DFT-PBEsol predicts that monoclinic zirconium oxide(010) [P21/c] (7.8 Å thick film) has a mean distance to the nearest neighbour of 2.018 Å, a distance between the film's outermost nuclei of 6.816 Å and a shortest distance between two atoms of 1.923 Å.